Computed values

formula & case & functional & remark & result \\
\hline
amorphous indium gallium oxide with an atomic In:Ga ratio of 1:5 & O atom (bonded to 2 In and 1 Ga; 2.82 Å from the defect) at interstitial H (charge -1; as H on metal; nearest metals Ga at 1.7 Å, In at 2.3 Å, Ga at 2.5 Å, In at 2.8 Å and In at 3.1 Å) & HSE06 on r2SCAN geometries & such values missed their lab check; a learned potential made the glass; usually not the lowest form at this charge & ¹⁷O quadrupole coupling C_Q (eQV_zz/h) 5.40 MHz \\
amorphous indium gallium zinc oxide with an atomic ratio of In:Ga:Zn = 2:1:2 & O atom (bonded to 1 In, 1 Ga and 2 Zn at 1.84 to 2.34 Å), melt-quench model no. 3, without defects & LAK on r2SCAN geometries & such values missed their lab check; a learned potential made the glass & ¹⁷O quadrupole coupling C_Q (eQV_zz/h) 3.81 MHz \\
amorphous InGaZnO4 of low density (5.53 g/cm³) & O atom (neighbours Ga at 1.83 Å (which has 4 O), Zn at 2.02 Å (4 O), In at 2.11 Å (5 O); 2.98 Å from the defect) at interstitial H (charge -1; as H on metal; nearest metals Ga at 1.5 Å, Ga at 2.5 Å, Zn at 2.8 Å, Ga at 3.3 Å and Ga at 3.4 Å) & r2SCAN & such values missed their lab check; a learned potential made the glass; usually not the lowest form at this charge; includes a lasting rearrangement of the glass & ¹⁷O quadrupole coupling C_Q (eQV_zz/h) 2.76 MHz; quadrupolar asymmetry 0.43 \\
amorphous indium gallium oxide with an atomic In:Ga ratio of 3:1 & O atom (bonded to 2 In and 2 Ga; 3.39 Å from the defect) at interstitial H (charge +1; as a hydroxyl; nearest metals In at 2.5 Å, In at 2.7 Å, In at 2.7 Å, Ga at 2.8 Å and Ga at 2.9 Å) & HSE06 on r2SCAN geometries & such values missed their lab check; a learned potential made the glass; includes a lasting rearrangement of the glass & ¹⁷O quadrupole coupling C_Q (eQV_zz/h) -3.34 MHz \\
amorphous In-Ga-Zn oxide (In:Ga:Zn = 2:1:3) & O atom (bonded to 1 Ga and 3 Zn; 2.73 Å from the defect) at interstitial H (charge -1; as H on metal; nearest metals Ga at 1.6 Å, Ga at 2.0 Å, Zn at 2.6 Å, Zn at 3.1 Å and In at 3.3 Å) & HSE06 on r2SCAN geometries & such values missed their lab check; a learned potential made the glass; usually not the lowest form at this charge & ¹⁷O quadrupole coupling C_Q (eQV_zz/h) 2.42 MHz \\
amorphous In-Ga-Zn oxide (In:Ga:Zn = 2:3:1) & O atom (bonded to 1 In and 2 Ga at 1.84 to 2.07 Å), defect-free, quenched sample 2 & r2SCAN & such values missed their lab check; a learned potential made the glass & ¹⁷O quadrupole coupling C_Q (eQV_zz/h) 5.63 MHz; quadrupolar asymmetry 0.10 \\
amorphous indium gallium zinc oxide with an atomic ratio of In:Ga:Zn = 10:1:1 & O atom (bonded to 4 In; 3.81 Å from the defect) at an O vacancy holding one H (charge +1; as H on metal; the missing O was bonded to 4 In; nearest metals In at 2.1 Å, In at 2.2 Å, In at 2.3 Å, In at 2.6 Å and In at 3.5 Å) & LAK on r2SCAN geometries & such values missed their lab check; a learned potential made the glass & ¹⁷O quadrupole coupling C_Q (eQV_zz/h) 2.81 MHz \\
amorphous indium zinc oxide with an atomic In:Zn ratio of 1:3 & O atom (bonded to 2 In and 2 Zn; 3.41 Å from the defect) at an O vacancy (charge +2; the missing O was bonded to 3 In and 1 Zn; nearest metals In at 2.0 Å, In at 2.2 Å, In at 2.6 Å, Zn at 2.8 Å and Zn at 2.9 Å) & HSE06 on r2SCAN geometries & such values missed their lab check; a learned potential made the glass; includes a lasting rearrangement of the glass & ¹⁷O quadrupole coupling C_Q (eQV_zz/h) 3.65 MHz \\
Ga$_2$O$_3$ in the amorphous phase & O atom (neighbours Ga at 1.78 Å (which has 4 O), Ga at 1.78 Å (4 O); 3.63 Å from the defect) at an O vacancy (charge 0; the missing O was bonded to 3 Ga; nearest metals Ga at 1.3 Å, Ga at 1.7 Å, Ga at 2.4 Å, Ga at 3.3 Å and Ga at 3.7 Å) & LAK on r2SCAN geometries & such values missed their lab check; a learned potential made the glass & ¹⁷O quadrupole coupling C_Q (eQV_zz/h) -4.24 MHz; quadrupolar asymmetry 0.84 \\
amorphous In-Ga-Zn oxide (In:Ga:Zn = 4:1:1) & O atom (bonded to 3 In and 1 Ga at 2.18 to 2.21 Å), defect-free, quenched sample 1 & HSE06 on r2SCAN geometries & such values missed their lab check; a learned potential made the glass & ¹⁷O quadrupole coupling C_Q (eQV_zz/h) 3.24 MHz \\
amorphous In-Ga-Zn oxide (In:Ga:Zn = 1:1:4) & O atom (bonded to 1 In, 1 Ga and 1 Zn; 2.79 Å from the defect) at an O vacancy holding one H (charge +1; as H on metal; the missing O was bonded to 1 Ga and 2 Zn; nearest metals Zn at 1.9 Å, Ga at 1.9 Å, Zn at 2.3 Å, Zn at 3.5 Å and In at 3.6 Å) & r2SCAN & such values missed their lab check; a learned potential made the glass & ¹⁷O quadrupole coupling C_Q (eQV_zz/h) 5.18 MHz; quadrupolar asymmetry 0.60 \\
amorphous In-Ga-Zn oxide (In:Ga:Zn = 3:1:1) & O atom (bonded to 1 In, 2 Ga and 1 Zn at 1.93 to 2.23 Å), defect-free, quenched sample 1 & r2SCAN & such values missed their lab check; a learned potential made the glass & ¹⁷O quadrupole coupling C_Q (eQV_zz/h) -2.17 MHz; quadrupolar asymmetry 0.41 \\